We ran r2SCAN + Landauer transport on the asymmetric 21.8° grain boundary (1 -5 3)/(1 -17 5) (Σ21) in CsCl-type RhAl (remark: this method missed its lab check on pure metals' clean boundaries) and found that its area-specific resistance is 3.12 fΩ m², its average reflection probability R for electrons incident from the (1 -5 3) grain is 56.6 %, its average reflection probability R for electrons incident from the (1 -17 5) grain is 59.1 % and its conductance per area from the Landauer formula is 0.1853 ×10¹⁵ S/m².
We ran HSE06 ΔSCF on r2SCAN+rVV10 geometries on a Si atom (in H3O3Si; bonded to 2 H and O, and to O of the surface) of the adsorbed product of the step O-SiH3* + O3 → O-SiH2(OOOH)* (earlier: SiH3(NiPr2) binds at O-H and loses NiPr2 as HNiPr2) on α-cristobalite SiO2(101) with 4.9 single silanols per nm² (coverage 0.61 per nm²) (remark: its lab check passed, but had no case like this; the product may have lower forms) and found that its Si 2p3/2 binding energy (referenced to the vacuum level of the adsorbate-free surface, calibrated to one measured line) is 107.89 eV and its Si 2p3/2 BE shift from the substrate signal is -0.80 eV.
When SiH2OC(CF3)(CHC(CF3)(O)) adsorbed on Cu(111) is calculated with rev-vdW-DF2 (remark: some starts fell apart, so it may be short-lived), the Bader charge on the adsorbate (net) is -0.29 e, the ΔΦ_ads at an area of 1.41 nm² per adsorbate is -0.18 eV and the highest-frequency harmonic mode of the adsorbate is 3133 cm-1.
We ran r2SCAN+rVV10 on La-substituted polar orthorhombic Hf0.5Zr0.5O2 with La on 12.5% of cation sites and 3.12% of the O sites vacant to compensate it (zero stress, single Hf14Zr14La4O62 SQS, homogeneous polarization switching via Pbcm, O ions crossing the cation planes) (remark: this method missed its lab check; includes an atom's hop to another site; real films switch at far lower fields) and found that its intrinsic coercive field from max. dE/dP along the path, forward switching is 16.0 MV/cm and its E_c (intrinsic, max. path slope, backward) is 33.4 MV/cm.
We ran BEEF-vdW on rev-vdW-DF2 geometries on an ordered monolayer of the carboxylic acid C3H6O2 (R-COOH → RCOO* + H*, R = ethyl, H* on a surface anion) on clean (001) surface of monoclinic WO3 (areal density 3.69 nm⁻², 2-molecule supercell) (remark: not checked against measurements; protons moved, so the layer isn't quite the equation's product) and found that its ΔE_rxn per molecule (vs uncoated surface + gas, negative if favourable) is -0.95 eV.
When the Cd-Si pair (CdGa–SiGa) in wurtzite GaN (space group P6_3mc) (spin state with total moment 1 μB for defect charge +1 and 0 μB for defect charge 0) is calculated with HSE06 (remark: such barriers missed their lab check, and real ones can be far lower), the classical thermal barrier for electron capture from the 1D configuration-coordinate model, starting charge state +1 is 2.46 eV and the classical activation energy for hole capture at charge 0, from the CC diagram is 0.05 eV.
When the reaction Ru(EtCp)(dmpd)* + H* → Ru(dmpd)* + EtCpH* on Ru(10-15) (EtCpH: 1-ethylcyclopentadiene, dmpd: 2,4-dimethylpentadienyl) is calculated with rev-vdW-DF2 (remark: this method puts whole depositions too far uphill), the ΔE of reaction with adsorbates at infinite separation is -1.44 eV.
When AuGeNa (space group Imm2) (structure optimized with r2SCAN, axes chosen so that c > b > a) is calculated with HSE06 + Boltzmann transport with a constant mean free path (remark: the same calculation in r2SCAN missed its lab check; so anisotropic that a polycrystal's value can lie far from the mean), the ordinary Hall effect (OHE) coefficient in a weak a-axis magnetic field at 295 K (negative for electrons) is 2.11 ×10⁻¹⁰ m³/C, the weak-field ordinary Hall coefficient at 295 K with the magnetic field along the b axis is 2.08 ×10⁻¹⁰ m³/C, the normal Hall coefficient at 295 K in a weak magnetic field parallel to c (negative for n-type conduction) is 4.50 ×10⁻¹⁰ m³/C and the directional mean of the ordinary Hall coefficient for ω_cτ ≪ 1 at 295 K (R_H < 0 for electrons) is 2.90 ×10⁻¹⁰ m³/C.